Computed values

Crystal & Symmetry & Case & Method & Result \\
\hline
Ga$_2$SiS & I$\bar{4}$2d, tetragonal & Mg-for-Ga substitution & hybrid DFT (HSE06) & charge-state transition level (0/+1) referenced to the VBM 0.31 eV; donor ionization energy (0/+1) 1.81 eV; acceptor ionization energy (−1/0) 0.77 eV; charge-state transition level (−1/0) under the CBM 1.35 eV \\
ordered Hf$_{0.875}$Zr$_{0.125}$O$_2$ & P1, triclinic & Hf self-interstitial & DD-RSH-CAM & charge-state transition level (+3/+4) referenced to the VBM 4.63 eV; charge-state transition level (+3/+4) under the CBM 2.32 eV \\
zinc-blende BP & F-43m & interstitial Li & hybrid DFT (HSE06) & charge-state transition level (0/+1) referenced to the VBM 1.91 eV; donor ionization energy (0/+1) 0.06 eV \\
Ca$_3$Zn$_3$Te$_2$O$_{12}$ garnet & - & N-for-O substitution & DD-RSH-CAM & charge-state transition level (0/+1) referenced to the VBM 2.62 eV; donor ionization energy (0/+1) 3.39 eV; acceptor ionization energy (−1/0) 4.01 eV; charge-state transition level (−1/0) under the CBM 2.00 eV \\